First-principles data

Q: What does r2SCAN give for Sc₃MgN (space group Pm-3m)?
A: The high-frequency edge of the phonon DOS is 460 1/cm, the average phonon wavenumber is 248 1/cm, the Debye temperature ΘD based on the mean phonon frequency ⟨ω⟩ is 476 K, the width of the widest forbidden frequency range between phonon bands is 26 1/cm, the energy of zero-point lattice vibrations is 46.2 meV per atom and the specific isochoric heat capacity cv at T = 298 K is 0.632 J/g·K.

Task: estimate the r2SCAN+rVV10 result for ZrSnS₃ (space group Pnma).
Answer: high-frequency edge of the phonon DOS 339 1/cm, highest Γ-point LO phonon wavenumber 339 1/cm, average phonon wavenumber 192 1/cm, Debye temperature ΘD based on the mean phonon frequency ⟨ω⟩ 368 K, width of the widest forbidden frequency range between phonon bands 0 1/cm and energy of zero-point lattice vibrations 35.7 meV per atom

Q: What does r2SCAN give for B6O (space group R-3m)?
A: The high-frequency edge of the phonon DOS is 1166 1/cm, the average phonon wavenumber is 750 1/cm, the Debye temperature ΘD based on the mean phonon frequency ⟨ω⟩ is 1438 K, the width of the widest forbidden frequency range between phonon bands is 67 1/cm, the energy of zero-point lattice vibrations is 139.4 meV per atom and the specific isochoric heat capacity cv at T = 298 K is 0.872 J/g·K.

Q: What does r2SCAN+rVV10 give for (H₃O)(HF)₃F (space group P-1)?
A: The high-frequency edge of the phonon DOS is 3340 1/cm, the highest Γ-point LO phonon wavenumber is 3340 1/cm, the average phonon wavenumber is 994 1/cm, the Debye temperature ΘD based on the mean phonon frequency ⟨ω⟩ is 1908 K, the width of the widest forbidden frequency range between phonon bands is 450 1/cm and the energy of zero-point lattice vibrations is 184.9 meV per atom.

Q: What does r2SCAN+rVV10 give for Na3YBr6 (space group P21/c)?
A: The high-frequency edge of the phonon DOS is 241 1/cm, the highest Γ-point LO phonon wavenumber is 241 1/cm, the average phonon wavenumber is 108 1/cm, the Debye temperature ΘD based on the mean phonon frequency ⟨ω⟩ is 208 K, the width of the widest forbidden frequency range between phonon bands is 0 1/cm and the energy of zero-point lattice vibrations is 20.2 meV per atom.

Q: What does r2SCAN+rVV10 give for BaGeTe2 (space group C2/c)?
A: The high-frequency edge of the phonon DOS is 177 1/cm and the highest Γ-point LO phonon wavenumber is 177 1/cm.

Task: estimate the r2SCAN result for La₃Ga₅O₁₂ (space group Ia-3d).
Answer: high-frequency edge of the phonon DOS 698 1/cm, average phonon wavenumber 339 1/cm, Debye temperature ΘD based on the mean phonon frequency ⟨ω⟩ 650 K, width of the widest forbidden frequency range between phonon bands 0 1/cm, energy of zero-point lattice vibrations 63.0 meV per atom and specific isochoric heat capacity cv at T = 298 K 0.409 J/g·K

Task: estimate the r2SCAN+rVV10 result for TlTbS2 (space group R-3m).
Answer: high-frequency edge of the phonon DOS 289 1/cm, highest Γ-point LO phonon wavenumber 289 1/cm, average phonon wavenumber 145 1/cm, Debye temperature ΘD based on the mean phonon frequency ⟨ω⟩ 279 K, width of the widest forbidden frequency range between phonon bands 34 1/cm and energy of zero-point lattice vibrations 27.0 meV per atom

Q: What does r2SCAN give for dmitryivanovite (CaAl₂O₄)?
A: The high-frequency edge of the phonon DOS is 934 1/cm, the highest Γ-point LO phonon wavenumber is 934 1/cm, the average phonon wavenumber is 440 1/cm, the Debye temperature ΘD based on the mean phonon frequency ⟨ω⟩ is 844 K, the width of the widest forbidden frequency range between phonon bands is 35 1/cm and the energy of zero-point lattice vibrations is 81.9 meV per atom.

Task: estimate the r2SCAN result for LaCoSi3 (space group I4mm).
Answer: high-frequency edge of the phonon DOS 361 1/cm, average phonon wavenumber 229 1/cm, Debye temperature ΘD based on the mean phonon frequency ⟨ω⟩ 439 K, width of the widest forbidden frequency range between phonon bands 16 1/cm, energy of zero-point lattice vibrations 42.6 meV per atom and specific isochoric heat capacity cv at T = 298 K 0.395 J/g·K

Task: estimate the r2SCAN result for Hf3Ge (space group P42/n).
Answer: high-frequency edge of the phonon DOS 229 1/cm, average phonon wavenumber 131 1/cm, Debye temperature ΘD based on the mean phonon frequency ⟨ω⟩ 251 K, width of the widest forbidden frequency range between phonon bands 47 1/cm, energy of zero-point lattice vibrations 24.4 meV per atom and specific isochoric heat capacity cv at T = 298 K 0.158 J/g·K

Q: What does r2SCAN give for LiIO3 (space group P63)?
A: The high-frequency edge of the phonon DOS is 840 1/cm, the highest Γ-point LO phonon wavenumber is 840 1/cm, the average phonon wavenumber is 352 1/cm, the Debye temperature ΘD based on the mean phonon frequency ⟨ω⟩ is 674 K, the width of the widest forbidden frequency range between phonon bands is 239 1/cm and the energy of zero-point lattice vibrations is 65.4 meV per atom.
In experiments on it, the Debye temperature is 311.2 K (hexagonal, 298 K, from elastic constants, Hill average of single-crystal elastic constants).

Q: What does r2SCAN give for U₃O₈(OH)₂ (space group P-1)?
A: The high-frequency edge of the phonon DOS is 3583 1/cm, the highest Γ-point LO phonon wavenumber is 3583 1/cm, the average phonon wavenumber is 500 1/cm, the Debye temperature ΘD based on the mean phonon frequency ⟨ω⟩ is 959 K, the width of the widest forbidden frequency range between phonon bands is 2609 1/cm and the energy of zero-point lattice vibrations is 92.9 meV per atom.

Q: What does r2SCAN give for Sr4Zn6F19 (space group I23) (remark: may be too low, without LO-TO splitting)?
A: The high-frequency edge of the phonon DOS is 407 1/cm.

Task: estimate the r2SCAN+U result for InV₂O₆ (space group P-1).
Answer: high-frequency edge of the phonon DOS 909 1/cm, highest Γ-point LO phonon wavenumber 906 1/cm, average phonon wavenumber 389 1/cm, Debye temperature ΘD based on the mean phonon frequency ⟨ω⟩ 747 K, width of the widest forbidden frequency range between phonon bands 21 1/cm and energy of zero-point lattice vibrations 72.4 meV per atom

Q: What does r2SCAN give for RbNaO (space group P4/nmm)?
A: The high-frequency edge of the phonon DOS is 402 1/cm, the highest Γ-point LO phonon wavenumber is 402 1/cm, the average phonon wavenumber is 183 1/cm, the Debye temperature ΘD based on the mean phonon frequency ⟨ω⟩ is 352 K, the width of the widest forbidden frequency range between phonon bands is 0 1/cm and the energy of zero-point lattice vibrations is 34.1 meV per atom.

Task: estimate the r2SCAN+rVV10 result for Pd(AsF₆)₂ (space group P-1).
Answer: high-frequency edge of the phonon DOS 783 1/cm, highest Γ-point LO phonon wavenumber 783 1/cm, average phonon wavenumber 343 1/cm, Debye temperature ΘD based on the mean phonon frequency ⟨ω⟩ 658 K, width of the widest forbidden frequency range between phonon bands 84 1/cm and energy of zero-point lattice vibrations 63.8 meV per atom

Q: What does r2SCAN+U give for Ca₂V₃O₈ (space group P6₃)?
A: The high-frequency edge of the phonon DOS is 765 1/cm, the average phonon wavenumber is 366 1/cm, the Debye temperature ΘD based on the mean phonon frequency ⟨ω⟩ is 702 K, the width of the widest forbidden frequency range between phonon bands is 21 1/cm, the energy of zero-point lattice vibrations is 68.0 meV per atom and the specific isochoric heat capacity cv at T = 298 K is 0.682 J/g·K.

Task: estimate the r2SCAN+rVV10 result for TlErP₂Se₆ (space group P2₁).
Answer: high-frequency edge of the phonon DOS 509 1/cm, highest Γ-point LO phonon wavenumber 509 1/cm, average phonon wavenumber 172 1/cm, Debye temperature ΘD based on the mean phonon frequency ⟨ω⟩ 329 K, width of the widest forbidden frequency range between phonon bands 127 1/cm and energy of zero-point lattice vibrations 31.9 meV per atom

Q: What does r2SCAN give for Li₂CaHfF₈ (space group I-4)?
A: The high-frequency edge of the phonon DOS is 603 1/cm, the highest Γ-point LO phonon wavenumber is 602 1/cm, the average phonon wavenumber is 306 1/cm, the Debye temperature ΘD based on the mean phonon frequency ⟨ω⟩ is 586 K, the width of the widest forbidden frequency range between phonon bands is 24 1/cm and the energy of zero-point lattice vibrations is 56.9 meV per atom.

Task: estimate the r2SCAN+rVV10 result for Cu(AsF₆)₂ (space group P-1).
Answer: high-frequency edge of the phonon DOS 789 1/cm, highest Γ-point LO phonon wavenumber 789 1/cm, average phonon wavenumber 347 1/cm, Debye temperature ΘD based on the mean phonon frequency ⟨ω⟩ 665 K, width of the widest forbidden frequency range between phonon bands 72 1/cm and energy of zero-point lattice vibrations 64.4 meV per atom

Q: What does r2SCAN give for Sc₆IrO₁₂ (space group R-3)?
A: The high-frequency edge of the phonon DOS is 760 1/cm, the average phonon wavenumber is 374 1/cm, the Debye temperature ΘD based on the mean phonon frequency ⟨ω⟩ is 717 K, the width of the widest forbidden frequency range between phonon bands is 9 1/cm, the energy of zero-point lattice vibrations is 69.5 meV per atom and the specific isochoric heat capacity cv at T = 298 K is 0.546 J/g·K.

Task: estimate the r2SCAN+U+rVV10 result for NiSO₄ (space group P2₁/m).
Answer: high-frequency edge of the phonon DOS 1244 1/cm, highest Γ-point LO phonon wavenumber 1244 1/cm, average phonon wavenumber 498 1/cm, Debye temperature ΘD based on the mean phonon frequency ⟨ω⟩ 955 K, width of the widest forbidden frequency range between phonon bands 251 1/cm and energy of zero-point lattice vibrations 92.6 meV per atom

Task: estimate the r2SCAN result for Sr₃NbO₆ (space group P2₁/c) (remark: has imaginary modes; may be too low, without LO-TO splitting).
Answer: high-frequency edge of the phonon DOS 715 1/cm